First-principles data

bixbyite In2O3 (Ia-3), Be on In's site, charge +1, spin 1, on the In site with 6 O at a mean 2.19 Å, about C1 symmetry, nucleus: Be with 3 O at 1.59 to 1.66 Å, part of the defect, 2.95 Å from the atom with the most spin by PBEsol on HSE06 geometries (remark: a lower, rearranged state exists) -> isotropic hyperfine coupling constant for ⁹Be 0.32 MHz, ⁹Be anisotropic hyperfine parameter b (A∥ = a + 2b) 0.14 MHz, ⁹Be quadrupole coupling constant 1.92 MHz, N↑ − N↓ in the atom's Voronoi cell -0.004 electrons